Task: estimate the B2GP-PLYP-D3(BJ)//ωB97X-D3(BJ) result for the gas-phase dissociative ionization e⁻ + BMe3(thf) → BMe3 + THF⁺ + 2 e⁻ (thf: tetrahydrofuran) (remark: not checked against measurements).
Answer: reaction threshold energy from thermochemistry at 0 K 9.61 eV

Q: What does PBEsol on HSE06 geometries give for a technetium substitutional on aluminum in α-Al$_{2}$O$_{3}$ in R$\bar{3}$c (charge +3, spin 1/2, about C1 symmetry, nucleus: O with 1 Tc at 1.84 Å and 3 Al at 1.93 to 2.16 Å, 1.84 Å from the atom with the most spin)?
A: The ¹⁷O isotropic hyperfine coupling constant is -1.08 MHz, the anisotropic part b of the ¹⁷O hyperfine interaction (A∥ = a$_{iso}$ + 2b) is -14.6 MHz, the ¹⁷O quadrupolar coupling constant C$_{Q}$ is -2.47 MHz and the spin-up minus spin-down electron count in the atom's Voronoi cell is 0.081 electrons.

Task: estimate the LAK on r2SCAN geometries result for rutile-phase GeO$_{2}$ (space group P42/mnm) with 4.17% of the Ge atoms replaced by W (1.5×10²¹ cm⁻³) (periodic neutral dopants, r2SCAN lattice of the undoped material, dopant site symmetry mmm, SOC not included) (remark: not checked against measurements; another form is close in energy, and other methods may prefer it).
Answer: calculated mean energy of the 2nd-lowest majority-channel W d in-gap level relative to the valence band top 2.83 eV, calculated bottom of the second-lowest majority-spin W d level in the gap (above the valence band edge) 2.80 eV, calculated top of the second-lowest majority-spin W d level in the gap (above the valence band edge) 2.87 eV, fractional occupation of the second-lowest majority-channel W d level in the gap 100 % and share on W of the second-lowest majority-spin W d level in the gap 70 %

Task: estimate the PBE0-D3(BJ)/SMD//B3LYP-D4 result for the aqueous cleavage of the Si-N bond of SiCl(OH)2-NHSiH3 (a cluster model of nitride with leftover Cl) by H3PO4 with H3O⁺ (reactants plus 3 explicit H2O, preformed etchant complex conc. 1 M, associative mechanism) (remark: this method missed its lab check).
Answer: Gibbs energy change ΔG for forming the prereaction complex from the separated reactants at 25 °C 19.1 kJ/mol, Gibbs free energy of the first transition state (Si-O bond formation) relative to the separated reactants at 25 °C 36.0 kJ/mol, Gibbs free energy change for forming the intermediate adduct from the separated reactants at 25 °C 2.5 kJ/mol, Gibbs energy of the Si–N cleavage transition state (TS2) at 25 °C measured from the reactants at infinite separation 28.4 kJ/mol and ΔG(separated reactants → product complex) at 25 °C -38.0 kJ/mol

Task: estimate the rev-vdW-DF2 result for HfSSe (S/Hf/Se, bottom to top) atop monolayer ZrS$_{2}$, AbC CaB stacking (stacking listed bottom to top, anions in uppercase, layers strained to a common in-plane lattice constant) (remark: not checked against measurements; sensitive to the choice of valence shells).
Answer: relative stacking energy (AbC AbC taken as zero) 75.27 meV per unit cell and interlayer spacing d (between the facing atomic planes) 3.466 Å

Task: estimate the one-shot HSE06 on r2SCAN+rVV10 orbitals and geometries result for a freestanding anatase (I41/amd) TiO$_{2}$ (100) slab with 8 cation layers (2×1 supercell, on each face 2 × (3 O → 2 N) per 72 Å²) (remark: not checked against measurements; these methods wrongly put other TiO2 phases below rutile).
Answer: energy above bulk rutile (P42/mnm) plus free NH$_{3}$ and H$_{2}$O at 0 K 661.5 meV per cation and E$_{bulk}$(parent crystal) − E$_{bulk}$(rutile, P42/mnm) -90.5 meV per cation

Task: estimate the HSE06 on r2SCAN geometries result for an O atom (bonded to 4 In at 2.13 to 2.28 Å) in a-InGaZnO (In:Ga:Zn = 3:2:1) (defect-free, melt-quenched sample 3) (remark: such values missed their lab check; a learned potential made the glass).
Answer: ¹⁷O quadrupolar coupling constant C_Q 1.99 MHz

Task: estimate the r²SCAN result for C on As's site next to interstitial H in zinc-blende AlAs in F-43m (charge -2, C2v symmetry).
Answer: mean H–Al distance over 2 neighbors of the defect H atom in a 64-site cell with one k-point 1.784 Å, mean C–Al distance over 4 neighbors of the defect C atom in a 64-site cell with one k-point 2.004 Å and net spin magnetic moment 0 μ_B

Task: estimate the r²SCAN result for a Ga atom (with a share of the trapped electrons; neighbours O at 1.85, 1.86 and 1.94 Å; nearest metal Ga at 2.31 Å; 1.98 Å from the defect) at an O vacancy holding one H (charge -1; as H on metal; the missing O was bonded to 2 Ga and 1 Zn; nearest metals Ga at 1.4 Å, Ga at 2.0 Å, Zn at 2.0 Å, Ga at 3.3 Å and Ga at 3.5 Å) in Ga-Zn-O in the amorphous phase (Ga:Zn at. ratio 1:1) (remark: such values missed their lab check; a learned potential made the glass; metals trap two of the electrons; includes a lasting rearrangement of the glass; the sign means little, as η is near 1).
Answer: ⁷¹Ga NMR quadrupolar coupling parameter C_Q 24.9 MHz and EFG tensor asymmetry 0.91

Q: What does RPBE on r2SCAN geometries give for Cr migration by the vacancy mechanism in TiB2 in P6/mmm (on Ti's site, paired with a vacancy of Ti, rich limits set by the pure elements or spontaneous vacancies, ignoring other compounds) (remark: the same calculation in r2SCAN missed its lab check; may not be converged with the cell's size; diffusion in real samples may be far faster)?
A: The E$_{a}$ for diffusion, equilibrium c$_{v}$, Ti-rich is 9.99 eV and the E$_{a}$ for diffusion, equilibrium c$_{v}$, B-rich is 6.89 eV.

Task: estimate the ωB97X-D3(BJ) result for the product complex of the gas-phase ligand exchange AlH(CH3)2 + BBr3 → AlH(CH3)Br + BBr2CH3 (singlet).
Answer: Al–C separation for the bond that undergoes scission in the reaction 3.65 Å, MBO(Al–C) for the bond broken during the reaction 0.00, B–Br separation for the bond that undergoes scission in the reaction 3.94 Å, MBO(B–Br) for the bond broken during the reaction 0.00, Al–Br distance (bond formed in the reaction) 2.25 Å and Mayer bond order (MBO) of the Al–Br bond created during the reaction 1.17

Q: What does PBEsol on HSE06 geometries give for a magnesium substitutional on boron next to a carbon substitutional on boron in hexagonal BN (at the measured lattice, charge +1, spin 1/2, about C1 symmetry, nucleus: N with 2 B at 1.42 to 1.43 Å and 1 Mg at 1.97 Å, with the most spin)?
A: The isotropic part of the nitrogen-14 hyperfine tensor is 30.4 MHz, the dipolar hyperfine coupling T of ¹⁴N (A∥ = A$_{iso}$ + 2T) is 22.7 MHz, the e²Qq/h (¹⁴N) is 2.24 MHz and the spin-up minus spin-down electron count in the atom's Voronoi cell is 0.446 electrons.

Task: estimate the transition-state theory on r2SCAN+rVV10 with PBEsol's prefactor result for an Al monomer at a close-packed step on V(110) (remark: this method missed its lab check on barriers).
Answer: step-edge diffusion hop rate per path along the lower side of the step at 25 °C 1.8e+08 s⁻¹, step-edge diffusion hop rate per path along the lower side of the step at 100 °C 1.3e+09 s⁻¹, step-edge diffusion hop rate per path along the lower side of the step at 250 °C 1.3e+10 s⁻¹ and step-edge diffusion hop rate per path along the lower side of the step at 400 °C 4.7e+10 s⁻¹

Q: What does rev-vdW-DF2 give for the elementary step Si$_{2}$H$_{6}$* → SiH$_{3}$SiH$_{2}$* + H* on the F-precovered (5.1 per nm²) Si-terminated PtSi(011) surface, axes b < a < c (simulation cell of 1.58 nm² in the surface plane) (remark: not checked against measurements; it may split as it lands)?
A: The ΔE$_{rxn}$ (species adsorbed separately) is 0.04 eV.

Task: estimate the HSE06 on r2SCAN+rVV10 geometries result for polar Pca2₁ Hf$_{0.5}$Zr$_{0.5}$O$_{2}$ with cation-site fractions of 9.38% Y and 9.38% V (zero stress, single Hf$_{13}$Zr$_{13}$Y$_{3}$V$_{3}$O$_{64}$ SQS, homogeneous polarization switching via the tetragonal phase) (remark: not checked against measurements; the polar phase is strongly distorted).
Answer: polarization reversal barrier 34.5 meV per formula unit

Q: What does r²SCAN give for grain boundary diffusion of Pb along the Σ5 (310)[001] symmetric tilt grain boundary in fcc Rh (remark: this method missed its lab check)?
A: The E(substitutional Pb) − E(most stable Pb state there) is 0.00 eV, the energy of the Pb–vacancy complex on Rh sites above the most stable Pb configuration there is 0.59 eV and the energy of the Pb interstitial/interstitialcy relative to the lowest-energy Pb configuration there is 0.95 eV.

Task: estimate the HSE06 on r2SCAN geometries result for crystalline AlP (F-43m) containing 6.25 Ge_Al impurities per hundred Al sites (1.5×10²¹ cm⁻³) (periodic charge-neutral doping, pristine r2SCAN lattice constants, SOC not included) (remark: not checked against measurements).
Answer: rigid-band Fermi level above the CBM of the pristine host at the same electron density 0.534 eV and DOS at the Fermi level in the rigid-band approximation (undoped host, same electron density) 5.2e+21 per eV per cm³

Q: What does r2SCAN+rVV10 give for an N atom (bonded to 2 C and Si, and to Si of the surface) of intact adsorbed SiMe3(NMe2) on bare 4H-polytype SiC(11$\bar{2}$0) (0.93 nm⁻² coverage) (remark: at best metastable, as a reacted form is lower)?
A: The bonded N–C distance is 1.50 Å, the bonded N–Si distance is 1.89 Å, the N–Si bond length to the surface is 1.99 Å and the vertical position with respect to the top non-H surface atom prior to adsorption is 1.9 Å.

Q: What does r2SCAN+rVV10 give for Ti_2/NiSi(010), bare surface, Pnma with b < a and b < c (most stable structure found, including reactions with the surface) (remark: this method missed its lab check; may include a change of the surface itself; it reacts with the surface, and a lower structure may well be missing; the thin slab distorts; the surface is metastable, as it has a lower form)?
A: The energy gain per atom on clustering of isolated adatoms (positive if clustering is favorable) is 0.15 eV and the formation energy per metal atom (reference: bulk metal) is -0.92 eV.

Task: estimate the PW6B95-D3(BJ)//ωB97X-D3(BJ) result for the gas-phase conversion of Ti(CH$_{3}$O)Br$_{3}$ to Ti(CH$_{3}$O)$_{2}$Br$_{2}$ via protonolysis by CH$_{3}$OH with release of HBr (remark: the same calculation in ωB97M-V missed its lab check on activation energies).
Answer: ΔH‡ (298 K, singlet path, vs. separated reactants) 18.7 kJ/mol

Q: What does HSE06 give for Sn on Si's site next to Sn on Si's site in α-quartz SiO2 in P3221 (charge -1, spin 1/2, about C1 symmetry, nucleus: Si with 4 O at 1.59 to 1.62 Å, 4.89 Å from the atom with the most spin) (remark: a lower, rearranged state exists; the isotropic part lacks core polarization)?
A: The ²⁹Si principal hyperfine coupling constant (smallest in magnitude) is -21.0 MHz, the intermediate-magnitude principal value of the ²⁹Si hyperfine tensor is -21.1 MHz and the largest-magnitude principal value of the ²⁹Si hyperfine tensor is -25.2 MHz.

Q: What does B3LYP-D4/C-PCM give for the aqueous oxidation of the Ge-H bond of GeH(SiH3)2-H (a cluster model of SiGe) by H2O2 with NH3 (3 further explicit waters, etchant at 1 mol/L, its parts already together, one-step oxidation) (remark: this method missed its lab check; B3LYP-D4 and ωB97M-V disagree, so the saddle may be misplaced; ωB97M-V's barriers for Ge and SiGe are far above those from measured etch rates)?
A: The Gibbs energy change at 25 °C on going from the structure at the foot of the ωB97M-V barrier to the one at its top is 120.8 kJ/mol.

Task: estimate the TASK result for Au on Si's site near the interface of pseudomorphic Si0.75Ge0.25 on Si(001) (2.1-Å depth into Si$_{0.75}$Ge$_{0.25}$ relative to interface 1, bonded to 4 Si atoms) (remark: one site in one model).
Answer: Fermi level position above the Si$_{0.75}$Ge$_{0.25}$ VBM where the stable charge state changes between 0 and -1 0.24 eV

Task: estimate the HSE06-D3(BJ) on r2SCAN+rVV10 geometries result for PtSSe(S-Pt-Se)/GaS in AbbA AcB stacking, PtSSe on top and its atoms listed from the bottom (stacking listed bottom to top, anions in uppercase, layers strained to a common in-plane lattice constant) (remark: not checked against measurements).
Answer: electrostatic potential offset between vacuum plateaus (top minus bottom) 729.2 mV